When a N–Sc defect pair (N_O–Sc_Hf) in ZrHfO4 (Pc) (polar orthorhombic phase, Hf and Zr in alternate (001) planes, charge +3, spin 1/2, on the O site with 2 Hf and 1 Zr at a mean 2.11 Å, about C1 symmetry, nucleus: Zr with 7 O at 2.09 to 2.31 Å, 3.06 Å from the atom with the most spin) is calculated with DD-PBE0 on HSE06 geometries, the ⁹¹Zr nuclear quadrupole coupling constant (NQCC) is -42.9 MHz and the net unpaired spin inside the atomic Voronoi polyhedron is 0.010 electrons.
When gaseous CrO2(OH)(OiPr)⁺ (doublet, cation of: hydroxo(isopropoxo)dioxochromium) is calculated with ωB97X-D3(BJ) (remark: the ion is at best metastable), the minimum Cr–O distance between central atom and ligand is 1.528 angstrom, the max. central atom-ligand distance d(Cr-O) is 1.877 angstrom, the smallest O–Cr–O bond angle is 105 ° and the maximum bond angle θ(O-Cr-O) is 114 °.
We ran r²SCAN on a Ga atom (bonded to 4 O; 2.74 Å from the defect) at interstitial H (charge -1; as H on metal; nearest metals Ga at 1.7 Å, Ga at 1.8 Å, Ga at 2.7 Å, Ga at 2.9 Å and Zn at 3.2 Å) in amorphous 1:4:1 indium-gallium-zinc oxide (remark: not checked against measurements; a learned potential made the glass; usually not the lowest form at this charge; without the cell's charged background, about 0.2 eV higher per unit of positive charge; with the core hole its sign may differ) and found that its initial-state Ga 1s binding energy relative to the average for gallium in the defect-free film is -0.26 eV and its ΔEB(Ga 1s, initial state) with respect to the same site in the defect-free cell is -0.11 eV.
We ran GGA-PBEsol on the band of the O-H stretch of hydrogen-bonded OH bonded to two Al (the higher in wavenumber of 2 such; one mode per cell) at the reacting site before the step O-H* + O-HfCl3* → (O)2HfCl2* + HCl (earlier: HfCl4 binds at O-H and loses Cl as HCl) on hydroxylated α-Al2O3(0001) with a bridging OH density of 15.3 nm⁻² (supercell cross-section 1.4 nm²) (remark: not checked against measurements; rough, from few k-points) and found that its infrared intensity per cell, sum of the two in-plane polarizations is 260 km/mol.
We ran PBEsol at r2SCAN's lattice on a Mg–C defect pair (Mg_Si–C_i) in 4H-SiC (P63mc) (4H polytype, charge +1, Cs symmetry, local vibrational mode: the highest of 8, shared by the defect's Mg and C) and found that its mode frequency (harmonic) is 1043 cm-1.
We ran r2SCAN on r2SCAN+rVV10 geometries on a C atom (in C6H18N3Si; bonded to 3 H and N; 3.9 Å above the adsorbate-free surface's top heavy atom) of reacted SiH(NMe2)3 (split into C6H18N3Si (on Ta) and H (on Ta)) on bare Ta(110) (coverage 0.81 per nm²) (remark: other products may be lower) and found that its ground-state q_Bader(C) is 0.41 e, its q_Bader(C) with the core hole (hole charge included) is -0.78 e and its Bader electrons gained by the adsorbate upon core-hole creation (overestimates the charge transfer) is 0.48.
We ran RPBE on r2SCAN+rVV10 geometries on (001)-oriented polar orthorhombic Hf0.5Zr0.5O2 (space group Pca2_1) between short-circuited titanium-terminated TiN(111) electrodes (8 cation planes thick, ordered alloy, rock-salt TiN strained to fit the film, abrupt single-domain model, polarization counted from cubic fluorite, with W in place of the metal of the electrode's first plane at its top interface, at the bottom electrode) (remark: the same calculation in r2SCAN+rVV10 missed its lab check; includes any change in the interface's bonding) and found that its change in electron barrier height on polarisation reversal (pointing away from the electrode minus towards it) is 0.52 eV.
We ran r2SCAN + T-matrix and Boltzmann transport on Ba at a substitutional site in Si (charge state +1, 1 unpaired electron, off-center Ba, free-carrier scattering neglected) (remark: this method missed its lab check on dopants that give free carriers; leaves out scattering by the defect's spin or reorientation; rough, as it's largely extrapolated to long waves; rough, as an atom is too loosely held to be harmonic) and found that its 300 K lattice thermal conductivity at a defect density of 1E21 cm-3 is 8.65 W/mK.
We ran r²SCAN on TiAl (P4/mmm) (L10 structure, in hydrostatic tension) (remark: run without spin, though a magnetic state lies lower at the highest stress) and found that its E_strain at 0.8% mean linear strain is 3.5 meV per atom, its E_strain at 2% mean linear strain is 20.8 meV per atom, its E_strain at 4% mean linear strain is 78.4 meV per atom, its E_strain at 6% mean linear strain is 166.6 meV per atom, its E_strain at 8% mean linear strain is 279.9 meV per atom and its E_strain at 10% mean linear strain is 413.6 meV per atom.
We ran RPBE on r2SCAN geometries on vacancy-mediated migration of Zn in VN (P-6m2) (substitutional on the N site, paired with V_N) (remark: the same calculation in r2SCAN missed its lab check; an upper bound; a structure wasn't relaxed in its final electronic state) and found that its extrinsic diffusion activation energy (fixed vacancy concentration) is 2.26 eV.
We ran PBEsol on r2SCAN geometries on Y interstitial in a-W50Si20N30 (relaxed from the largest voids, site-averaged) (remark: the same calculation in r2SCAN missed its lab check; a learned potential made the glass; other atoms move most in some hops; a lower path may be missing; an estimate, as the glass settled further at some sites; single hops understate the barrier to diffusion) and found that its dissolution energy at the saddle point of the lowest-barrier hop, relative to bulk Y is 0.98 eV.
We ran LC-ωPBE-D3(BJ)/SMD//B3LYP-D4 on the aqueous cleavage of the Ga-P bond of Ga(OH)2(H2O)-PH2 (a cluster model of GaP) by H3PO4 (4 further explicit waters, etchant at 1 mol/L, a path on which the metal first binds the new group) (remark: this method missed its lab check; includes the metal's uptake of water; the metal may hold too few waters) and found that its Gibbs free energy of the reactant complex relative to the separated reactants at 25 °C is -23.2 kJ/mol, its G_rel of the 1st TS (forming Ga–O bond, 25 °C, zero at separated reactants) is 1.1 kJ/mol, its free-energy difference at 25 °C (first intermediate, with the bond intact and a non-water entering group attached to the metal, minus separated reactants) is -37.5 kJ/mol, its Gibbs free energy of the second transition state (H transfer) relative to the separated reactants at 25 °C is 18.2 kJ/mol, its ΔG(separated reactants → Int2) at 25 °C, with the bond still intact and a new ligand other than water on the metal is -15.8 kJ/mol and its free energy of the product complex with respect to the isolated reactants at 25 °C is -38.0 kJ/mol.
We ran HSE on a Na–H defect pair (Na_Mg–H_i) in MgO (charge -1, spin 1/2, about C3v symmetry, nucleus: Mg with 1 H at 1.86 Å and 6 O at 2.09 to 2.19 Å, 1.86 Å from the atom with the most spin, mean of 3 alike) (remark: this charge is never the stable one; the isotropic part lacks core polarization) and found that its A_iso(²⁵Mg) is 2.16 MHz and its anisotropic ²⁵Mg hyperfine coupling constant b (A∥ = a + 2b) is -0.83 MHz.
When the band of the antisymmetric In-O stretch of O bonded to Hf and three In (mixed with the In-O stretch of O bonded to Hf and two In; one mode per cell) at the reacting site after the step HfCl4 → HfCl3* + Cl* on bare In2O3(111) (bixbyite, Ia-3) (supercell cross-section 1.8 nm²) is calculated with GGA-PBEsol (remark: the product may have lower forms), the average length of the bonds undergoing the stretching vibration is 2.204 angstrom.
We ran r2SCAN on HSE06 geometries on a F–F defect pair (F_O–F_O) in rutile (TiO2) (charge 0, spin 1, about C2 symmetry, nucleus: Ti with 6 O at 1.87 to 2.03 Å, 2.87 Å from the atom with the most spin, mean of 2 alike) (remark: hardly checked against measurements for such a metal; much of the isotropic part may be the PAW potential's error; the orbital term is left out, and may be large; in a test radical the isotropic part was over 25% off the all-electron value) and found that its isotropic hyperfine parameter a for ⁴⁷Ti is 0.66 MHz.
When an As vacancy near the interface of pseudomorphic Al0.25Ga0.75As on GaAs(001) (0.7 Å deep in GaAs, measured from interface 1, 4-fold coordinated by Ga) is calculated with TASK (remark: one site in one model; the same calculation in HSE06 missed its lab check), the effective U for charge state +2 is -0.34 eV, the effective U for charge state +1 is 1.07 eV and the effective U for charge state 0 is -0.10 eV.
When an O atom (bonded to 2 In and 2 Zn; 3.39 Å from the defect) at an O vacancy (charge 0; the missing O was bonded to 2 In and 2 Zn; nearest metals In at 1.5 Å, In at 2.0 Å, Zn at 2.5 Å, Zn at 2.9 Å and Zn at 3.0 Å) in amorphous In-Zn oxide (In:Zn = 1:3) is calculated with LAK on r2SCAN geometries (remark: such values missed their lab check; a learned potential made the glass; includes a lasting rearrangement of the glass), the ¹⁷O C_Q is 4.15 MHz.
We ran r2SCAN+rVV10 on a wurtzite-phase Al0.67Sc0.33N(0001) layer between two platinum (111) contacts held at the same potential (8 cation planes thick, ordered alloy with zigzag chains of the rarer cation, fcc Pt strained to fit the film, abrupt single-domain model, polarized from bottom to top, with one N vacancy in the layer of cation plane 7 from the bottom, one per 55 Å², neutral cell, planes counted from the interface that the polarization points away from) (remark: not checked against measurements) and found that its out-of-plane polar shift between the cation and anion sublattices at cation layer 7 is 0.54 angstrom and its out-of-plane polar shift between the cation and anion sublattices at cation layer 8 is 0.64 angstrom.
We ran HSE on tin on the gallium site with added hydrogen near the interface of a-HfO2 on a-InGaZnO4 (z = 1.2 Å into amorphous InGaZnO4, with z = 0 at interface 1) (remark: one site in one model; includes a wider rearrangement of the stack; not checked against measurements) and found that its binding energy of H relative to a free H atom (positive if bound), charge state 0 before and after binding is 3.93 eV.
When a Si interstitial defect in Al3InP4 (P-43m) (atomically ordered alloy, growth limit most favourable to defect formation, silicon chemical potential of 0 eV measured from the element) is calculated with r2SCAN with HSE06 band edges (remark: a lower state may be missing; an unsure finite-size correction; not checked against measurements), the formation energy in the +3 charge state with the Fermi level at the valence band maximum is 0.99 eV.
When polar orthorhombic (Pca21) HfO2 with Be on 3.12% of the cation sites and compensating vacancies on 1.56% of the O sites ((111) film at -2% biaxial strain, one quasi-random Hf31BeO63 cell) is calculated with r2SCAN+rVV10, the average dynamical charge of Be, Born (transverse) is 2.01 e, the average dynamical charge of Hf, Born (transverse) is 5.19 e and the average dynamical charge of O, Born (transverse) is -2.58 e.
We ran r²SCAN on the 108 O atoms in a-InGaO (In:Ga = 1:1) (no defects, quench #7) (remark: such values missed their lab check; a learned potential made the glass) and found that its avg. ¹⁷O QCC magnitude (C_Q, all sites) is 4.37 MHz, its ¹⁷O QCC C_Q (mean magnitude over the 79 oxygen atoms coordinated to 3 metal centers) is 4.98 MHz and its ¹⁷O QCC C_Q (mean magnitude over the 29 oxygen atoms coordinated to 4 metal centers) is 2.70 MHz.
When the gas-phase reaction Zr(iBu)(OMe)3 → Zr(OMe)3 + iBu is calculated with a collision-limit estimate on CCSD(T)//PBE0-D3(BJ) (remark: not checked against measurements), the log10 k∞ (s⁻¹), upper bound, 400 °C is -2.0.
We ran r²SCAN on an O atom (bonded to 4 Zn; 3.26 Å from the defect) at an O vacancy with one H 2.9 Å away (charge -1; as H on metal; the missing O was bonded to 4 Zn; the metals nearest to the vacant site are Zn at 1.1 Å, Zn at 1.6 Å, Zn at 2.2 Å, Zn at 3.2 Å and Zn at 3.3 Å) in amorphous 1:1:4 indium-gallium-zinc oxide (remark: such values missed their lab check; a learned potential made the glass; metals trap two of the electrons, and in HSE06 such forms are almost never as stable as charge +1; includes a lasting rearrangement of the glass) and found that its ¹⁷O C_Q is -2.16 MHz and its asymmetry parameter of the nuclear quadrupole interaction is 0.34.
We ran ωB97X-D3(BJ) on the reactant complex of the gas-phase ligand exchange Ti(N(CH3)2)4 + BCl3 → Ti(N(CH3)2)3Cl + BCl2N(CH3)2 (singlet state) and found that its r(B–N) for the bond made in the reaction is 1.53 angstrom and its B-N MBO (bond formed on reaction) is 0.94.
When an added N atom (bonded to 1 H at 1.01 Å and 3 Al at 1.81 to 1.94 Å; 0.8 Å into the amorphous Al2O3 from the interface) at an O vacancy with added NH (charge 0; 0.6 Å into the amorphous Al2O3 from the interface) in a stack of amorphous Al2O3 on an amorphous InGa3Zn2O8 substrate is calculated with HSE (remark: one small model of the interface; includes a wider rearrangement of the stack), the IAO-derived net atomic charge q(N) in the ground state is -1.02 e.
When the aqueous cleavage of the Si-O bond of SiF3-OSi(OH)3 (a cluster model of SiO2) by water (2 further explicit waters, in pure water, associative path) is calculated with r2SCAN-D4/SMD//B3LYP-D4 (remark: this method missed its lab check), the ΔG‡(25 °C, largest rise from reactants or any earlier minimum) is 28.9 kJ/mol and the common logarithm of the transition-state theory (TST) rate per bond per second in pure water at 25 °C is 7.7.
When the inward Cl diffusion step at the CoSi2(110) surface terminated by Co and Si (chlorine at 1.2 atoms per nm², moving from its lowest energy minimum at depths up to 2.15 Å to its lowest at depths of 2.15 to 4.3 Å) is calculated with r2SCAN+rVV10 on rescaled rev-vdW-DF2 geometries (remark: not checked against measurements; metastable, as a structure with a displaced host atom lies over 1 eV lower; a lower route may have been missed; the saddle leads to a state with a displaced host atom; not the effective barrier, as the route passes a lower minimum that would trap the atom), the energy of the saddle point relative to the starting site, without zero-point energy is -0.01 eV.
When gaseous Mo(HCOO)Cp2Cl is calculated with ωB97X-D3(BJ), the net dipole moment is 5.26 D.
We ran RPBE//rev-vdW-DF2 on SiH2Cl2* dissociation to SiHCl2* + H* on the Co/Si termination of CoSi(100), EtCp-precovered at 1.9 nm⁻² (cell cross-section 1.56 nm^2) (remark: it may split as it lands) and found that its transition-state energy relative to the adsorbed reactant is 0.25 eV.
We ran ωB97M-V//r2SCAN+rVV10 on SiMe3Cl adsorbed on bare GaSb(110) (coverage 0.63 per nm², intact) (remark: the same calculation in r2SCAN+rVV10 missed its lab check) and found that its adsorption energy (negative if bound) is -0.68 eV.
We ran rev-vdW-DF2 on Ni in place of one Mo atom 1.7 Å below the Si-terminated hexagonal MoSi2(10-11) surface (remark: this method missed its lab check on pure metals) and found that its substitution energy relative to bulk Mo and ferromagnetic bulk Ni is 0.90 eV and its ΔE_seg (this site minus the equivalent site at 4.6 Å depth) is -0.71 eV.